Al2S3 (space group #12) / HSE / volume: 17.9 Å3/atom